| Formula | Symmetry | Case | Theory | Remark | Lowest zone-center optical phonon frequency (negative if imaginary) [cm-1] |
|---|---|---|---|---|---|
| vanadium disulfide | - | 2D form, +3% uniaxial strain in its plane, at right angles to a shortest lattice vector, other dimensions held | DFT-PBEsol | - | 235.7 |
| tetragonal ordered Sc0.5Al0.5N | P4/mmm | +1.6% biaxial strain in the (110) plane | DFT-PBEsol | doubtful | 65.14 |
| TiSiC2 | P3m1 | - | DFT-PBE | - | 95.22 |
| TeSe | P4/mmm | -2.25% uniaxial strain along [110] | PET-OMAD-S (machine-learned potential) | - | 91.08 |